Calculated properties

r²SCAN+rVV10 run on Mg2ZnCl6 (space group P-31m) finished: electron density of states mass = 0.52 m_e, effective density of conduction states at 300 K = 9.4e+18 per cm³, distance to the next conduction band = 1.68 eV, hole mass = 2.9 m_e, hole density of states mass = 8.7 m_e, effective density of valence states at 300 K = 6.4e+20 per cm³
r²SCAN+rVV10 run on C10H14CdN8O2 (space group P-1) finished: electron density of states mass = 4.9 m_e, effective density of conduction states at 300 K = 2.7e+20 per cm³, distance to the next conduction band = 0.06 eV, hole mass = 6.7 m_e, hole density of states mass = 9.8 m_e, effective density of valence states at 300 K = 7.7e+20 per cm³
r²SCAN+rVV10 run on RbBCl4 (space group P-421c) finished: electron density of states mass = 0.85 m_e, effective density of conduction states at 300 K = 2e+19 per cm³, distance to the next conduction band = 0.42 eV, hole mass = 5.5 m_e, hole density of states mass = 12 m_e, effective density of valence states at 300 K = 1.1e+21 per cm³
r2SCAN meta-GGA run on Li4Pu3AsS8 (space group R-3m) finished: electron density of states mass = 18 m_e, effective density of conduction states at 300 K = 2e+21 per cm³, distance to the next conduction band of its spin = 0.00 eV, distance to the conduction bottom of the other spin = 0.14 eV, hole density of states mass = 18 m_e, effective density of valence states at 300 K = 1.9e+21 per cm³
r2SCAN meta-GGA run on La3SmN4 (space group P2/c) finished: electron density of states mass = 0.63 m_e, effective density of conduction states at 300 K = 1.2e+19 per cm³, distance to the next conduction band = 0.00 eV, hole mass = 0.76 m_e, hole density of states mass = 2.6 m_e, effective density of valence states at 300 K = 1.1e+20 per cm³
r²SCAN+rVV10 run on CsTlPu2Cl8 (space group P2/m) finished: electron density of states mass = 21 m_e, effective density of conduction states at 300 K = 2.4e+21 per cm³, distance to the next conduction band of its spin = 0.16 eV, hole density of states mass = 29 m_e, effective density of valence states at 300 K = 3.9e+21 per cm³, distance to the next valence band of its spin = 0.08 eV
r²SCAN+rVV10 run on RbK2Ag3Bi2 (space group R-3m) finished: electron density of states mass = 0.35 m_e, effective density of conduction states at 300 K = 5.1e+18 per cm³, distance to the next conduction band = 0.86 eV, hole mass = 0.68 m_e, hole density of states mass = 4.4 m_e, effective density of valence states at 300 K = 2.3e+20 per cm³
r2SCAN meta-GGA run on Zr2ON2 (space group P1) finished: electron density of states mass = 0.73 m_e, effective density of conduction states at 300 K = 1.6e+19 per cm³, distance to the next conduction band = 0.56 eV, hole mass = 1.7 m_e, hole density of states mass = 2.9 m_e, effective density of valence states at 300 K = 1.2e+20 per cm³
r²SCAN+rVV10 run on Cs2MgSiS4 (space group Fddd) finished: electron density of states mass = 0.36 m_e, effective density of conduction states at 300 K = 5.4e+18 per cm³, distance to the next conduction band = 0.11 eV, hole mass = 2.3 m_e, hole density of states mass = 2.8 m_e, effective density of valence states at 300 K = 1.2e+20 per cm³
r²SCAN+rVV10 run on CIF3 (space group Cmce) finished: electron density of states mass = 7.5 m_e, effective density of conduction states at 300 K = 5.2e+20 per cm³, distance to the next conduction band = 0.00 eV, hole mass = 2.1 m_e, hole density of states mass = 3.4 m_e, effective density of valence states at 300 K = 1.6e+20 per cm³
r²SCAN+rVV10 run on Na3LaAc2Te6 (space group C2/m) finished: electron density of states mass = 1.2 m_e, effective density of conduction states at 300 K = 3.3e+19 per cm³, distance to the next conduction band = 0.33 eV, hole mass = 0.99 m_e, hole density of states mass = 2.5 m_e, effective density of valence states at 300 K = 9.9e+19 per cm³
r²SCAN+rVV10 run on TlInGeCl6 (space group P312) finished: electron density of states mass = 1.8 m_e, effective density of conduction states at 300 K = 6.2e+19 per cm³, distance to the next conduction band = 1.04 eV, hole mass = 2.5 m_e, hole density of states mass = 2.4 m_e, effective density of valence states at 300 K = 9.6e+19 per cm³
r²SCAN+rVV10 run on TlPmGeCl6 (space group P-31c) finished: electron density of states mass = 5.6 m_e, effective density of conduction states at 300 K = 3.3e+20 per cm³, distance to the next conduction band = 0.00 eV, hole mass = 1.2 m_e, hole density of states mass = 1.1 m_e, effective density of valence states at 300 K = 2.9e+19 per cm³
r2SCAN meta-GGA run on Ba8HfTi7O24 (space group I4mm) finished: electron density of states mass = 1.7 m_e, effective density of conduction states at 300 K = 5.4e+19 per cm³, distance to the next conduction band = 0.31 eV, hole mass = 1.7 m_e, hole density of states mass = 3.3 m_e, effective density of valence states at 300 K = 1.5e+20 per cm³
r²SCAN+rVV10 run on NbC2H6SeCl5 (space group Cmc21) finished: electron density of states mass = 13 m_e, effective density of conduction states at 300 K = 1.2e+21 per cm³, distance to the next conduction band = 0.00 eV, hole mass = 3.3 m_e, hole density of states mass = 4.5 m_e, effective density of valence states at 300 K = 2.4e+20 per cm³
r2SCAN meta-GGA run on Sr4Bi6O19 (space group I23) finished: electron density of states mass = 0.38 m_e, effective density of conduction states at 300 K = 6e+18 per cm³, distance to the next conduction band = 1.77 eV, hole mass = 35 m_e, hole density of states mass = 37 m_e, effective density of valence states at 300 K = 5.5e+21 per cm³